DFT results

formula & system & functional & contribution of the assigned motion to the band [%] \\
\hline
low-cristobalite SiO$_{2}$(101) (single-silanol coverage: 4.9 nm⁻²) & band of the bend of OH bonded to Si (mixed with the Si-O stretch of OH bonded to Si; motion of the slab's own bonds; one mode per cell) at the reacting site before the step O-SiMe3* + ZrCp(NMe2)3 → O-Zr(C5H5)(NMe2)2* + SiMe3(NMe2) (earlier: SiMe3(NMe2) binds at O-H and loses NMe2 as HNMe2), cell area 1.6 nm² & r2SCAN+rVV10 & 63 \\